Computed values

* Pt4Cu3Al (I4/mmm), -2% (001) biaxial strain: DFT (r2SCAN) theoretical energy band gap 0.00 eV
* hexabromodisilane (SiBr3) (R-3): HSE06+D3 theoretical energy band gap 5.33 eV
* FePd5 (R32): LAK theoretical energy band gap 0.00 eV
* Ag3Mg2F7 (I4/mmm), at a pressure of 16 GPa: MS2 theoretical energy band gap 1.61 eV